Relaxed structures from a DFT study of H on P's site in GaAl3P4 (P-43m)

They can include metastable forms and reference structures, such as a clean host or a free molecule. Learned potentials proposed many of the starting structures, and made any amorphous part.

A periodic cell (Al36Ga12HP47, charge -2), relaxed in r2SCAN:
96
Lattice="5.4726 10.9453 5.4726 5.4726 5.4726 -10.9453 -5.4726 10.9453 -5.4726" pbc="T T T"
Al -0.011 13.725 -13.675
H 1.322 17.776 -13.352
P 1.43 15.143 -12.456
P 4.109 12.271 -12.301
P 4.088 23.262 -12.309
Al 2.709 13.713 -11.029
Ga 0.006 16.364 -11.003
Ga 5.457 16.421 -10.956
Al 2.717 19.158 -10.999
Ga 5.468 21.899 -10.935
Ga 5.448 5.911 -10.566
P 4.142 9.466 -9.556
P 1.395 12.311 -9.594
P 6.834 12.281 -9.574
P -1.371 15.02 -9.575
P 4.081 15.036 -9.599
P 1.356 17.775 -9.612
P 6.825 17.779 -9.57
P 4.074 20.522 -9.588
P 6.828 23.279 -9.57
Al 5.521 7.822 -8.355
Al 2.763 10.887 -8.237
Al 0.009 13.659 -8.208
Al 5.453 13.66 -8.229
Al 2.717 16.41 -8.227
Al 8.191 16.407 -8.205
Al -0.015 19.116 -8.221
Al 5.445 19.154 -8.217
Al 2.717 21.883 -8.207
Al 8.181 21.892 -8.203
Al -2.764 10.912 -8.139
P 6.788 9.491 -6.954
P -1.333 12.284 -6.851
P 4.088 12.29 -6.857
P 9.511 17.785 -6.851
P 4.029 6.776 -6.829
P 1.398 9.529 -6.845
P 6.818 15.027 -6.85
P 1.363 15.051 -6.832
P 4.077 17.783 -6.845
P 1.35 20.497 -6.844
P 6.796 20.529 -6.838
P 4.084 23.267 -6.849
Al -2.769 8.286 -5.455
Ga 0.005 10.886 -5.491
Ga 5.48 10.88 -5.538
Al 2.728 13.664 -5.475
Al 8.197 13.678 -5.455
Ga 5.457 16.405 -5.476
Al 2.726 19.152 -5.451
Al 8.178 19.155 -5.488
Ga 5.441 21.904 -5.458
Ga -0.032 5.469 -5.434
Al 2.72 8.146 -5.443
Ga 0.001 16.425 -5.428
Al -2.675 13.292 -5.15
P -1.401 9.627 -4.072
P 4.097 9.553 -4.116
P 1.365 12.296 -4.11
P 6.811 12.278 -4.125
P -1.35 15.03 -4.097
P 4.086 15.041 -4.093
P 9.534 15.051 -4.095
P 6.826 17.762 -4.1
P 4.088 20.518 -4.08
P 1.366 6.783 -4.033
P 1.363 17.826 -4.045
Al -2.806 11.405 -3.03
Al 0.001 2.715 -2.666
Al -0.041 8.206 -2.734
Al 2.726 10.923 -2.742
Al 5.447 13.643 -2.737
Al 0.025 13.697 -2.716
Al 8.149 16.343 -2.709
Al -2.733 16.378 -2.732
Al 2.742 16.435 -2.709
Al 5.467 19.135 -2.73
Al 2.715 5.352 -2.649
Al 0.015 19.232 -2.638
P 4.09 6.81 -1.361
P 1.362 9.559 -1.366
P -1.34 12.335 -1.373
P 4.083 12.29 -1.356
P 6.775 15.005 -1.331
P 1.393 15.057 -1.343
P 4.085 17.815 -1.333
P 1.445 3.907 -1.203
P 1.277 20.671 -1.21
Ga 0.017 5.375 0.009
Al 2.727 8.183 0.008
Ga 5.471 10.931 0.019
Al 2.74 13.674 0.031
Al 8.185 13.652 0.022
P 4.094 9.56 1.38
P 6.832 12.291 1.407
P 4.102 15.031 1.416

A periodic cell (Al36Ga12HP47, charge -1, atomic moments summing to 0.4 μB), relaxed in r2SCAN:
96
Lattice="5.4726 10.9453 5.4726 5.4726 5.4726 -10.9453 -5.4726 10.9453 -5.4726" pbc="T T T"
H 1.245 17.936 -13.769
Al 0.001 13.742 -13.708
Al 2.729 21.846 -13.674
P 1.393 15.12 -12.374
P 4.095 12.271 -12.292
P 4.095 17.799 -12.284
P 4.095 23.249 -12.319
Al 2.725 13.696 -10.977
Ga -0.011 16.371 -10.928
Ga 5.447 16.409 -10.932
Al 2.737 19.149 -10.903
Ga 5.47 21.891 -10.939
P 1.391 12.29 -9.576
P 6.836 12.284 -9.566
P 4.087 15.027 -9.561
P 1.348 17.765 -9.558
P 6.831 17.775 -9.575
P 4.11 20.52 -9.551
P 6.836 23.27 -9.576
P 4.186 9.455 -9.529
P -1.379 15.005 -9.547
Al 2.769 10.878 -8.218
Al -0.013 13.628 -8.192
Al 5.467 13.653 -8.198
Al 2.708 16.385 -8.192
Al 5.478 19.14 -8.194
Al 2.747 21.899 -8.193
Al 5.494 8.125 -7.997
P -1.391 12.248 -6.859
P 4.123 23.283 -6.85
P 4.027 6.799 -6.752
P 1.366 9.549 -6.838
P 6.841 9.607 -6.761
P 4.087 12.291 -6.835
P 1.332 15.015 -6.821
P 6.842 15.033 -6.841
P 4.092 17.76 -6.847
P 1.367 20.508 -6.844
P 6.859 20.504 -6.832
Al -2.749 8.232 -5.48
Ga -0.027 10.904 -5.473
Ga -5.141 11.303 -5.48
Al 2.714 13.653 -5.461
Al 8.289 13.751 -5.455
Ga 5.471 16.399 -5.469
Al 2.707 19.103 -5.478
Al 8.239 19.117 -5.479
Ga 5.482 21.884 -5.485
Al 2.729 24.609 -5.471
Al 2.693 8.195 -5.412
Ga 5.478 10.984 -5.422
Al -2.964 13.219 -5.362
Ga -0.105 16.316 -5.437
P 9.716 15.192 -4.171
P 4.113 20.475 -4.15
P -1.436 9.616 -4.076
P 4.096 9.575 -4.081
P 1.34 12.294 -4.097
P 6.886 12.361 -4.086
P -1.532 14.883 -4.123
P 4.091 15.031 -4.103
P 1.315 17.732 -4.113
P 6.851 17.767 -4.107
P 1.339 6.812 -4.043
Al -2.83 11.208 -2.843
Al 8.239 16.387 -2.759
Al 2.75 21.823 -2.775
Al 2.702 5.392 -2.685
Al -0.062 8.21 -2.725
Al 5.452 8.183 -2.715
Al 2.711 10.933 -2.722
Al -0.043 13.673 -2.737
Al 5.472 13.681 -2.725
Al 2.722 16.408 -2.74
Al -0.004 19.145 -2.734
Al 5.474 19.13 -2.747
P 4.071 6.801 -1.358
P 1.339 9.56 -1.362
P 4.089 12.31 -1.371
P 1.347 15.044 -1.381
P 6.846 15.047 -1.371
P 4.087 17.79 -1.375
P 1.365 20.52 -1.396
P 1.385 3.968 -1.298
Ga 0.02 5.398 0.013
Al 2.714 8.187 0.003
Ga 5.465 10.934 -0.002
Al 2.713 13.675 -0.006
Ga 5.468 16.425 -0.007
P 4.092 15.049 1.345
P 4.091 9.558 1.36
P 6.841 12.293 1.367
Al 2.731 10.933 2.732
Al 5.452 13.681 2.72
Al 2.727 16.409 2.725
P 4.094 12.308 4.057

A periodic cell (Al36Ga12HP47, charge +1, atomic moments summing to 0.4 μB), relaxed in r2SCAN:
96
Lattice="5.4726 10.9453 5.4726 5.4726 5.4726 -10.9453 -5.4726 10.9453 -5.4726" pbc="T T T"
Al 0.004 13.695 -13.699
P 1.395 15.158 -12.439
P 4.09 23.252 -12.319
Al 2.731 13.725 -11.017
Ga 0.018 16.406 -10.955
Al 2.731 19.135 -10.947
Ga 5.465 21.887 -10.947
P 4.051 9.591 -9.628
P 1.356 12.35 -9.624
P -1.369 15.036 -9.593
P 4.085 15.041 -9.594
P 1.363 17.779 -9.581
P 6.828 17.783 -9.583
P 4.084 20.521 -9.59
P 6.836 23.257 -9.578
Al 2.702 10.97 -8.235
Al 0 13.686 -8.216
Al 5.455 13.672 -8.225
Al 2.728 16.404 -8.213
Al 8.182 16.397 -8.231
Al 5.447 19.144 -8.223
Al 2.725 21.887 -8.217
Al 8.199 21.877 -8.214
Al 5.258 8.297 -8.13
P 1.394 9.548 -6.866
P 6.839 9.52 -6.898
P 4.09 12.298 -6.862
P 6.821 15.04 -6.858
P 9.52 17.804 -6.872
P 6.804 20.527 -6.86
P 4.098 23.276 -6.863
P 4.06 6.788 -6.835
P -1.351 12.275 -6.847
P 1.364 15.04 -6.84
P 4.082 17.783 -6.85
P 1.361 20.513 -6.849
Ga 0.049 10.918 -5.502
Ga 5.451 10.914 -5.5
Al 2.736 13.67 -5.478
Al 8.173 13.658 -5.494
Ga 0.007 16.422 -5.475
Ga 5.45 16.406 -5.486
Ga 10.789 16.406 -5.489
Al 2.723 19.149 -5.473
Al 8.148 19.148 -5.498
Ga 5.447 21.898 -5.482
Al 2.715 8.18 -5.45
Al -2.611 13.575 -5.368
P 1.376 6.79 -4.064
P -1.332 9.559 -4.147
P 4.097 9.555 -4.116
H -3.029 12.311 -4.063
P 1.376 12.301 -4.108
P 6.821 12.286 -4.125
P -1.335 15.043 -4.07
P 4.092 15.042 -4.107
P 9.518 15.023 -4.092
P 1.362 17.793 -4.086
P 6.814 17.778 -4.115
P 4.088 20.521 -4.104
Al -2.585 11.031 -2.834
Al 0.013 2.721 -2.718
Al 2.741 5.398 -2.689
Al 0.007 8.19 -2.732
Al 5.465 8.194 -2.737
Al 2.739 10.929 -2.739
Al 0.054 13.688 -2.715
Al 5.454 13.658 -2.75
Al 2.741 16.42 -2.732
Al 8.148 16.392 -2.744
Al -0.01 19.165 -2.717
Al 5.458 19.15 -2.742
Al 2.716 21.876 -2.733
P -1.371 6.826 -1.381
P 4.093 6.824 -1.37
P 1.369 9.565 -1.373
P -1.333 12.338 -1.361
P 4.095 12.303 -1.368
P 6.81 15.026 -1.369
P 4.1 17.792 -1.363
P 1.4 3.984 -1.255
P 1.395 15.058 -1.347
P 1.341 20.564 -1.317
Ga 0.017 5.465 -0.007
Al 2.739 8.201 -0.002
Ga 0.005 10.926 0.005
Ga 5.473 10.937 -0.003
Al 2.748 13.672 0.017
Al 8.197 13.671 -0.009
Ga 5.466 16.411 0.009
Al 2.719 19.15 -0.002
P 1.367 6.836 1.365
P 4.104 9.571 1.367
P 6.839 12.308 1.373
P 4.117 15.04 1.388
Al 2.734 5.467 2.722

A periodic cell (Al18Ga6HP23), relaxed in r2SCAN:
48
Lattice="-5.4726 -5.4726 5.4726 -5.4726 5.4726 5.4726 -5.4726 0 -10.9453" pbc="T T T"
P -6.915 -1.417 -9.481
Al -8.287 -0.111 -8.057
P -6.907 1.335 -6.801
P -9.536 -1.578 -6.612
Ga -5.409 -0.01 -5.534
Ga -10.928 -0.051 -5.431
Al -8.215 2.764 -5.427
Al -8.065 -3.063 -5.133
H -10.838 -4.148 -4.089
P -6.73 -1.375 -4.119
P -9.56 1.353 -4.084
Al -11.102 -2.87 -2.827
Al -8.15 -0.043 -2.781
Al -2.741 -0.003 -2.751
Al -13.684 0.035 -2.661
Al -10.883 2.766 -2.711
P -9.461 4.288 -1.569
P -9.538 -1.528 -1.531
P -12.227 1.358 -1.358
P -6.821 1.357 -1.386
P -4.053 -1.363 -1.34
P -15.094 -1.25 -1.22
Ga -10.854 -0.094 -0.103
Al -8.188 2.817 -0.105
Al -8.154 -2.764 -0.037
Ga -5.461 0.008 0.027
Ga -0.244 0.048 0.102
P -9.548 -4.098 1.34
P -12.24 -1.365 1.33
P -9.518 1.372 1.277
P -6.817 -1.387 1.381
P -6.833 4.102 1.372
P -4.109 1.347 1.472
Al -13.532 0.33 2.41
Al -10.922 -2.743 2.72
Al -8.182 0.016 2.712
Al -10.851 2.743 2.728
Al -5.455 -2.742 2.799
Al -5.477 2.782 2.81
P -6.916 -4.068 4.111
P -9.571 -1.36 4.092
P -6.819 1.348 4.138
P -12.22 1.388 4.091
Al -8.274 -2.731 5.511
Ga -10.932 -0.01 5.477
Al -8.213 2.697 5.503
P -6.908 -1.363 6.869
P -9.586 1.355 6.882

A periodic cell (Al18Ga6HP23, charge -2), relaxed in r2SCAN with forces of up to 0.40 eV/Å left:
48
Lattice="-5.4726 -5.4726 5.4726 -5.4726 5.4726 5.4726 -5.4726 0 -10.9453" pbc="T T T"
Al -8.209 -0.007 -8.199
P -6.735 1.41 -7.02
Al -8.187 2.702 -5.551
Ga -5.502 0.033 -5.547
Al -8.503 -2.645 -5.19
Ga -11.025 -5.145 -5.102
P -12.309 -1.39 -4.106
P -6.818 -1.317 -4.125
P -9.595 1.37 -4.104
H -9.062 -4.682 -3.506
Al -10.584 -3.015 -3.433
Al -5.494 -2.738 -2.769
Al -13.681 -0.041 -2.659
Al -8.225 -0.023 -2.739
Al -2.759 0.009 -2.749
Al -11.041 2.687 -2.681
Al -5.456 2.696 -2.75
P -9.622 -1.48 -1.52
P -4.123 -1.376 -1.371
P -6.852 1.364 -1.366
P -9.594 4.03 -1.339
P -15.112 -1.265 -1.221
P -12.456 1.395 -1.216
Al -8.239 -2.715 -0.06
Ga -10.968 -0.082 -0.08
Ga -5.477 0.022 0.017
Al -8.223 2.7 0.028
P -9.568 -4.109 1.328
P -6.86 -1.373 1.346
P -9.604 1.317 1.35
P -12.29 -1.45 1.351
P -4.115 1.409 1.395
P -6.86 4.091 1.383
Al -5.506 -2.746 2.746
Al -8.219 -0.005 2.727
Al -13.607 -0.14 2.81
Al -5.457 2.808 2.811
P -6.917 -4.089 4.075
P -9.605 -1.361 4.09
P -4.149 -1.328 4.08
P -12.302 1.353 4.111
P -6.877 1.393 4.087
Al -8.23 -2.704 5.459
Ga -10.955 -0.003 5.494
Ga -5.524 0.008 5.465
Al -8.248 2.714 5.493
P -9.586 1.332 6.872
P -6.912 4.041 6.869

A periodic cell (Al18Ga6HP23, charge +1, atomic moments summing to 0.3 μB), relaxed in r2SCAN:
48
Lattice="-5.4726 -5.4726 5.4726 -5.4726 5.4726 5.4726 -5.4726 0 -10.9453" pbc="T T T"
P -6.899 1.328 -6.859
P -9.609 -1.479 -6.769
Al -8.04 -2.752 -5.5
Ga -5.444 0.014 -5.527
Al -8.244 2.736 -5.496
H -10.654 -4.148 -4.127
P -6.771 -1.368 -4.128
P -9.578 1.345 -4.133
Al -11.084 -2.863 -2.866
Al -8.203 -0.037 -2.793
Al -2.759 -0.022 -2.771
Al -10.925 2.732 -2.78
Al -5.472 2.702 -2.764
P -9.572 -1.519 -1.537
P -9.553 4.163 -1.482
P -4.095 -1.382 -1.383
P -12.262 1.325 -1.419
P -6.855 1.339 -1.41
P -15.104 -1.276 -1.28
Al -8.2 -2.759 -0.05
Ga -10.891 -0.089 -0.111
Al -8.196 2.752 -0.07
Ga -5.486 -0.011 -0.014
Ga -0.207 0.045 0.048
P -9.565 -4.106 1.327
P -12.269 -1.412 1.285
P -6.851 -1.39 1.341
P -9.558 1.335 1.27
P -6.851 4.097 1.347
P -1.44 -1.402 1.403
P -4.139 1.358 1.401
Al -5.498 -2.767 2.719
Al -13.491 -0.021 2.705
Al -8.21 -0.007 2.695
Al -10.886 2.712 2.686
Al -2.814 -0.059 2.778
Al -5.5 2.765 2.767
P -6.917 -4.083 4.078
P -9.602 -1.371 4.06
P -6.85 1.346 4.096
P -12.257 1.386 4.08
Al -8.29 -2.742 5.457
Ga -10.942 -0.024 5.46
Ga -5.498 -0.027 5.476
Al -8.231 2.701 5.455
P -6.91 -1.387 6.813
P -9.592 1.348 6.837
Al -8.24 -0.005 8.216

A periodic cell (Al18Ga6HP23, charge +2), relaxed in r2SCAN:
48
Lattice="-5.4726 -5.4726 5.4726 -5.4726 5.4726 5.4726 -5.4726 0 -10.9453" pbc="T T T"
P -6.888 1.323 -6.824
P -9.57 -1.494 -6.735
Ga -10.93 -0.011 -5.478
Ga -5.44 -0.008 -5.493
Al -8.097 -2.825 -5.387
Al -8.241 2.718 -5.437
H -8.711 -4.102 -4.127
P -6.795 -1.379 -4.101
P -9.591 1.352 -4.095
P -4.118 1.371 -4.122
Al -8.174 0.009 -2.775
Al -2.769 -0.011 -2.779
Al -10.925 2.735 -2.735
Al -11.251 -2.447 -2.432
P -9.554 4.205 -1.492
P -9.505 -1.378 -1.385
P -4.087 -1.364 -1.371
P -12.294 1.34 -1.374
P -6.836 1.368 -1.395
Al -8.201 2.778 -0.075
Al -8.185 -2.771 0.013
Ga -10.896 0.004 -0.01
Ga -5.492 -0.021 -0.018
P -12.3 -1.362 1.32
P -9.545 1.394 1.324
P -6.855 4.104 1.347
P -6.835 -1.389 1.37
P -1.415 -1.408 1.409
P -4.131 1.317 1.389
Al -13.572 0.093 2.641
Al -10.946 -2.733 2.727
Al -5.46 -2.748 2.728
Al -8.199 -0.001 2.711
Al -10.892 2.739 2.73
Al -5.51 2.704 2.702
Al -2.802 -0.052 2.776
P -6.883 -4.079 4.087
P -9.566 -1.377 4.084
P -6.838 1.339 4.102
P -12.282 1.394 4.085
P -4.092 4.082 4.083
Ga -5.797 5.167 5.182
Ga -10.951 -0.033 5.444
Al -8.278 -2.768 5.492
Al -8.233 2.693 5.451
P -6.88 -1.366 6.811
P -9.608 1.356 6.819
Al -8.24 0.038 8.186

A periodic cell (Al18Ga6HP23, charge +2), relaxed in HSE06:
48
Lattice="-5.4726 -5.4726 5.4726 -5.4726 5.4726 5.4726 -5.4726 0 -10.9453" pbc="T T T"
P -6.856 1.343 -6.819
Al -7.893 -2.447 -5.785
Ga -10.954 -0.012 -5.456
Ga -5.483 0.008 -5.432
Al -8.212 2.738 -5.449
P -12.219 -1.487 -4.092
P -9.568 1.348 -4.118
P -6.848 -1.381 -4.04
H -9.591 -4.098 -3.249
Al -2.805 -0.002 -2.77
Al -10.906 2.721 -2.77
Al -8.24 0.01 -2.709
Al -10.867 -2.829 -2.631
P -4.117 -1.379 -1.371
P -12.283 1.321 -1.415
P -6.865 1.373 -1.371
P -9.625 4.109 -1.351
P -6.862 -4.079 -1.338
P -9.565 -1.383 -1.336
Al -8.205 -2.725 0.048
Ga -10.948 -0.013 0.035
Ga -5.499 -0.014 -0.017
Al -8.216 2.735 0.001
P -4.124 1.363 1.337
P -9.634 -4.056 1.385
P -6.828 -1.375 1.393
P -1.404 -1.398 1.392
P -12.431 -1.27 1.394
P -9.571 1.357 1.367
P -6.873 4.106 1.376
Al -5.446 -2.78 2.689
Al -8.209 -0.011 2.744
Al -2.764 0.042 2.71
Al -5.508 2.697 2.7
Al -11.016 -2.682 2.753
Al -13.777 0.087 2.848
Al -10.928 2.693 2.753
P -6.877 -4.086 4.057
P -9.581 -1.375 4.101
P -4.13 -1.369 4.072
P -6.842 1.35 4.115
P -4.074 4.06 4.056
Ga -5.784 5.157 5.143
Al -8.226 -2.741 5.477
Ga -10.967 -0.036 5.463
Al -8.244 2.699 5.452
P -9.565 1.312 6.824
Al -8.174 -0.051 8.151

A periodic cell (Al18Ga6HP23, charge +1, net moment 1 μB), relaxed in HSE06:
48
Lattice="-5.4726 -5.4726 5.4726 -5.4726 5.4726 5.4726 -5.4726 0 -10.9453" pbc="T T T"
P -6.912 -1.388 -9.504
Al -8.294 -0.06 -8.121
P -6.918 1.349 -6.814
P -9.585 -1.499 -6.685
Ga -5.45 0.03 -5.5
Al -8.064 -2.825 -5.365
Ga -10.96 -0.009 -5.439
Al -8.255 2.755 -5.446
H -8.509 -4.076 -4.112
P -6.789 -1.343 -4.09
P -9.595 1.373 -4.086
Al -8.202 0.009 -2.754
Al -11.133 -2.702 -2.686
Al -2.761 0.011 -2.739
Al -10.925 2.769 -2.729
P -9.54 4.248 -1.495
P -6.807 -4.056 -1.369
P -9.555 -1.44 -1.446
P -12.274 1.357 -1.377
P -6.853 1.377 -1.373
P -4.092 -1.351 -1.347
P -15.09 -1.297 -1.291
Al -8.216 2.804 -0.066
Al -8.2 -2.737 0.008
Ga -10.889 -0.023 -0.046
Ga -5.488 0.013 0.019
Ga -0.204 -0.02 0.007
P -12.284 -1.364 1.321
P -9.555 1.398 1.321
P -9.586 -4.083 1.364
P -6.848 -1.363 1.388
P -4.14 1.359 1.443
P -6.867 4.113 1.375
Al -13.542 0.124 2.622
Al -10.954 -2.727 2.741
Al -8.215 0.023 2.731
Al -10.894 2.758 2.737
Al -5.49 -2.736 2.769
Al -5.506 2.77 2.779
P -6.911 -4.061 4.115
P -9.595 -1.352 4.103
P -6.851 1.367 4.131
Al -8.286 -2.736 5.508
Ga -10.964 -0.005 5.482
Al -8.235 2.725 5.492
P -6.917 -1.348 6.849
P -9.617 1.377 6.858
Al -8.255 0.037 8.239

A periodic cell (Al18Ga6HP23), relaxed in HSE06:
48
Lattice="-5.4726 -5.4726 5.4726 -5.4726 5.4726 5.4726 -5.4726 0 -10.9453" pbc="T T T"
Al -8.305 -0.091 -8.091
P -6.94 1.377 -6.846
P -9.617 -1.521 -6.663
Ga -5.463 0.058 -5.544
Al -8.287 2.792 -5.494
Al -8.03 -2.833 -5.385
Ga -11.002 -0.034 -5.405
Ga -11.051 -5.069 -5.039
H -8.319 -4.082 -4.12
P -6.763 -1.337 -4.115
P -9.594 1.374 -4.105
Al -11.075 -3.029 -3.016
Al -8.227 -0.032 -2.771
Al -5.484 2.731 -2.75
Al -10.94 2.79 -2.769
Al -13.756 -0.002 -2.651
Al -2.754 0.016 -2.716
P -9.607 -1.561 -1.581
P -9.529 4.244 -1.512
P -6.792 -4.059 -1.367
P -12.248 1.35 -1.404
P -6.867 1.358 -1.391
P -4.105 -1.346 -1.334
P -15.183 -1.165 -1.153
Ga -10.875 -0.1 -0.132
Al -8.209 2.8 -0.067
Al -8.224 -2.724 -0.039
Ga -5.496 0.036 0.048
P -9.576 -4.091 1.349
P -12.273 -1.386 1.295
P -9.571 1.366 1.279
P -6.863 -1.373 1.382
P -1.444 -1.343 1.419
P -6.864 4.113 1.389
P -4.142 1.387 1.483
Al -13.503 0.113 2.607
Al -8.222 0.029 2.724
Al -10.884 2.751 2.722
Al -5.535 -2.766 2.801
Al -5.486 2.834 2.857
P -9.621 -1.344 4.093
P -6.856 1.371 4.138
P -6.925 -4.093 4.164
Al -8.299 -2.715 5.494
Ga -10.957 0.008 5.502
Al -8.23 2.74 5.513
P -6.944 -1.375 6.892
P -9.61 1.38 6.889

A periodic cell (Al18Ga6HP23, charge -1, net moment 1 μB), relaxed in HSE06 with forces of up to 0.10 eV/Å left:
48
Lattice="-5.4726 -5.4726 5.4726 -5.4726 5.4726 5.4726 -5.4726 0 -10.9453" pbc="T T T"
P -6.694 -1.21 -9.662
Al -8.182 -0.06 -8.222
P -9.498 -1.486 -6.814
P -6.937 1.344 -6.772
Ga -10.597 -5.076 -5.482
Ga -10.873 -0.056 -5.505
Ga -5.552 -0.079 -5.479
Al -8.255 2.789 -5.459
Al -8.405 -3.172 -5.384
P -6.971 -1.511 -4.157
P -12.202 -1.479 -4.122
P -9.585 1.375 -4.101
P -4.158 1.351 -4.142
H -9.72 -3.989 -2.863
Al -13.597 -0.067 -2.782
Al -8.213 -0.032 -2.773
Al -2.735 0.018 -2.78
Al -10.955 2.803 -2.778
Al -5.499 -2.712 -2.745
Al -10.934 -2.831 -2.571
P -9.558 4.195 -1.456
P -4.078 -1.364 -1.398
P -12.299 1.374 -1.428
P -6.852 1.378 -1.414
P -6.827 -4.078 -1.349
P -9.58 -1.342 -1.335
Al -8.216 2.786 -0.066
Al -8.215 -2.73 0.01
Ga -10.971 0.032 -0.003
Ga -5.46 0.018 -0.04
P -6.826 -1.346 1.349
P -9.575 1.415 1.348
P -6.824 4.103 1.343
P -12.375 -1.292 1.389
P -4.08 1.353 1.355
Al -13.764 0.284 2.626
Al -10.965 -2.7 2.702
Al -5.448 -2.724 2.704
Al -8.195 0.034 2.718
Al -5.446 2.74 2.725
P -6.823 -4.105 4.023
P -9.554 -1.363 4.09
P -6.806 1.364 4.112
Al -8.164 -2.773 5.429
Ga -10.906 0.024 5.469
Al -8.114 2.816 5.479
P -9.486 1.385 6.829
P -9.574 -1.331 9.54

A periodic cell (Al18Ga6HP23, charge -2), relaxed in HSE06:
48
Lattice="-5.4726 -5.4726 5.4726 -5.4726 5.4726 5.4726 -5.4726 0 -10.9453" pbc="T T T"
Al -8.262 -0.115 -8.127
P -6.933 1.361 -6.851
P -9.529 -1.564 -6.693
Ga -5.456 -0.008 -5.589
Ga -10.923 -0.075 -5.461
Al -8.24 2.812 -5.503
Al -8.141 -3.113 -5.195
Ga -10.967 -5.005 -5.103
P -6.79 -1.379 -4.173
P -12.292 -1.445 -4.08
P -9.565 1.378 -4.14
Al -10.898 -3.112 -2.923
Al -8.183 -0.023 -2.806
Al -2.736 0.03 -2.792
Al -10.925 2.774 -2.77
Al -13.661 -0.037 -2.708
H -9.607 -4.1 -2.439
P -9.49 4.227 -1.564
P -9.581 -1.448 -1.534
P -4.063 -1.349 -1.387
P -12.257 1.368 -1.416
P -6.825 1.38 -1.429
P -15.13 -1.193 -1.242
Al -8.19 -2.713 -0.091
Ga -10.905 -0.064 -0.116
Al -8.218 2.8 -0.123
Ga -5.454 0.038 -0.012
P -9.574 -4.082 1.287
P -6.822 -1.364 1.341
P -12.337 -1.291 1.333
P -9.553 1.384 1.275
P -6.84 4.097 1.335
P -1.389 -1.348 1.37
P -4.097 1.376 1.423
Al -13.736 0.466 2.405
Al -10.962 -2.697 2.651
Al -8.191 0.033 2.69
Al -10.902 2.765 2.697
Al -5.466 -2.749 2.754
Al -5.441 2.821 2.8
P -6.891 -4.089 4.065
P -9.581 -1.353 4.059
P -12.26 1.399 4.057
P -6.808 1.357 4.101
Ga -10.944 0.02 5.441
Al -8.222 -2.726 5.451
Al -8.178 2.741 5.478
P -9.55 1.358 6.834

A periodic cell (Al18Ga6HP23, charge -4), relaxed in HSE06:
48
Lattice="-5.4726 -5.4726 5.4726 -5.4726 5.4726 5.4726 -5.4726 0 -10.9453" pbc="T T T"
Al -8.205 -0.068 -8.184
P -6.81 1.416 -6.996
P -9.544 -1.452 -6.793
Ga -5.479 -0.001 -5.628
Al -8.187 2.717 -5.577
Ga -10.628 -5.19 -4.951
Al -8.466 -2.964 -5.013
P -6.816 -1.334 -4.18
P -12.318 -1.363 -4.098
P -9.589 1.379 -4.145
Al -10.601 -2.953 -3.18
Al -5.495 -2.709 -2.789
Al -8.204 -0.012 -2.795
Al -2.678 0.05 -2.76
Al -13.681 -0.015 -2.714
Al -11.015 2.687 -2.707
H -9.639 -4.174 -2.439
P -9.604 -1.376 -1.473
P -9.538 4.115 -1.518
P -4.075 -1.361 -1.417
P -6.827 1.383 -1.42
P -12.419 1.401 -1.286
Al -8.206 -2.726 -0.125
Ga -10.991 -0.049 -0.08
Al -8.25 2.761 -0.089
Ga -5.454 0.016 -0.036
P -9.54 -4.117 1.284
P -12.345 -1.388 1.333
P -6.84 -1.371 1.317
P -9.592 1.374 1.31
P -4.08 1.366 1.348
P -6.847 4.086 1.32
Al -13.919 0.312 2.287
Al -10.939 -2.736 2.633
Al -8.215 0.016 2.68
Al -5.427 2.776 2.728
Al -5.484 -2.735 2.753
P -12.341 1.341 3.98
P -6.78 -4.138 4.135
P -9.577 -1.376 4.054
P -6.837 1.376 4.055
Al -8.158 -2.726 5.436
Ga -10.98 0.032 5.401
Ga -5.476 -0.049 5.443
Al -8.2 2.735 5.471
P -9.596 1.362 6.815
P -6.855 4.064 6.835
P -9.617 -1.322 9.606

A periodic cell (Al18Ga6HP23, charge -3, net moment 1 μB), relaxed in HSE06:
48
Lattice="-5.4726 -5.4726 5.4726 -5.4726 5.4726 5.4726 -5.4726 0 -10.9453" pbc="T T T"
Al -8.225 -0.089 -8.141
P -6.853 1.4 -6.925
P -9.532 -1.504 -6.723
Ga -5.46 0.003 -5.598
Ga -10.934 -0.059 -5.466
Al -8.204 2.766 -5.532
Al -8.293 -3.03 -5.082
Ga -10.805 -5.109 -5.035
P -6.794 -1.342 -4.163
P -12.299 -1.403 -4.074
P -9.572 1.382 -4.132
Al -10.728 -3.023 -3.03
Al -5.461 -2.702 -2.768
Al -8.189 -0.011 -2.787
Al -2.706 0.045 -2.758
Al -13.667 -0.023 -2.698
Al -10.966 2.732 -2.722
H -9.619 -4.142 -2.384
P -9.585 -1.402 -1.482
P -9.51 4.172 -1.529
P -4.068 -1.351 -1.387
P -6.823 1.387 -1.409
P -15.105 -1.264 -1.284
P -12.341 1.392 -1.331
Al -8.192 -2.715 -0.09
Ga -10.947 -0.049 -0.081
Al -8.235 2.783 -0.091
Ga -5.452 0.031 -0.008
P -9.555 -4.091 1.303
P -6.826 -1.364 1.348
P -12.349 -1.325 1.346
P -9.57 1.384 1.311
P -6.845 4.096 1.341
P -1.388 -1.384 1.38
P -4.085 1.372 1.402
Al -13.84 0.416 2.354
Al -10.954 -2.706 2.656
Al -8.201 0.028 2.7
Al -5.468 -2.74 2.77
Al -5.435 2.799 2.774
P -12.303 1.374 4.029
P -6.827 -4.114 4.122
P -9.576 -1.362 4.072
P -6.821 1.368 4.093
Ga -10.963 0.028 5.432
Al -8.187 -2.724 5.461
Al -8.191 2.738 5.488
P -9.574 1.36 6.837
